PET-MAD-S 1.6+D3(BJ) (machine-learned potential) predicts that strontium yttrium selenide (SrY₂Se₄) in P2/m has a formation energy of -2.27 eV/atom.